First-principles data

- Cu2GaBi [P-6m2, no. 187], Sb_Bi center, sublattice concentration 1/8: AM05 (remark: doubtful) mean density of states in a window of roughly ±0.4 eV centred on E_F 0.304 states/eV per atom
- AgCu2Sn [Pmmn, no. 59]: PET-MAD-S 1.6 (machine-learned potential) bulk elastic modulus 100 GPa
- L12 TaIr3 [Pm-3m, no. 221], neutral v_Ir center, 32-atom supercell: PBEsol mean density of states in a window of roughly ±0.4 eV centred on E_F 0.483 states/eV per atom
- ordered Cd0.25Zn0.75S0.75Te0.125Se0.125 [Pm, no. 6]: PBEsol electron effective mass 0.13 m_0
- Cd3Zn3S5Se [P3m1, no. 156], neutral v_Zn center (site 3 of 3), 36-atom supercell: PBEsol (remark: doubtful: the moment doesn't fit the electron count, so bands are partly filled on this k-mesh) total spin moment m_s of the cell 1.542 Bohr magnetons, largest on-site spin moment 0.162 Bohr magnetons
- gamma-brass Au5Cd8, Ga_Au center (13-fold site), sublattice concentration 1/10: PET-OMAD-S (machine-learned potential) substitution energy E_sub 0.51 eV
- TlIn3SbBi3 [Amm2, no. 38]: PBEsol mean density of states in a window of roughly ±0.4 eV centred on E_F 0.421 states/eV per atom
- (110) ordered Ge0.5Si0.5O2 surface [C2221, no. 20], 5.1-Å-thick slab: HSE06@PBE electron affinity χ 3.85 eV